DFT results

NEVPT2 run on Mg2SrBa5Si4O16 (No. 12) finished: Ni²⁺ ³A_2 → ³T_2 transition energy = 0.85 eV, E(³T_1(F)) of Ni²⁺ = 1.47 eV, Ni(II) ³T1(P) d–d band energy = 3.13 eV
NEVPT2 run on Zn38PdO40 (P3m1) finished: Ni²⁺ ³A_2 → ³T_2 transition energy = 0.86 eV, E(³T_1(F)) of Ni²⁺ = 1.47 eV, Ni(II) ³T1(P) d–d band energy = 3.12 eV